| Crystal | System | Method | Remark | ν̃_harm [cm⁻¹] |
|---|---|---|---|---|
| amorphous SiO2 with 4.1 OH/nm² | band of the N-C stretch of CH2 bonded to C and N (mixed with the N-C stretch of CH3 bonded to N; the higher in wavenumber of 2 such; one mode per cell) at the reacting site before the step (O)2Hf(NEtMe)2* + H2O → (O)2Hf(NEtMe)(OH)* + HNEtMe (earlier: Hf(NEtMe)4 binds at O-H and loses NEtMe as HNEtMe, then the grafted group loses NEtMe as HNEtMe to another O-H), 1.5 nm² cell | r2SCAN+rVV10 | such values missed their lab check in r2SCAN+rVV10; one small patch, and a learned potential made the glass | 1161 |